amorphous InGaZnO4 quenched at 270 K/ps, O atom (bonded to 2 In and 2 Ga at 1.85 to 2.48 Å), defect-free, quenched sample 6 by r2SCAN with semicore states (remark: such values missed their lab check; a learned potential made the glass) => NQCC C_Q for ¹⁷O -2.04 MHz